Q: What does PBEsol on HSE06 geometries give for substitutional Ta on the Hf site in monoclinic HfO2 (-1 charge state, S = 1, near-C1 symmetry)?
A: The net spin on all the Hf atoms is 0.35 electrons, the net spin on all the O atoms is 0.60 electrons and the net spin on all the Ta atoms is 1.05 electrons.